First-principles data

r2SCAN run on AgB3O5 (space group P-62c) finished: net magnetization = 0.00 μB/atom
r2SCAN run on tetragonal V2B (space group I4/mcm, No. 140) finished: net magnetization = 0.00 μB/atom
r2SCAN run on orthorhombic ScZr2N (space group Cmmm, No. 65) finished: net magnetization = 0.00 μB/atom
r2SCAN+U run on tetragonal LiMg2AlV4O8 (space group I4/mmm, No. 139) finished: net magnetization = 0.00 μB/atom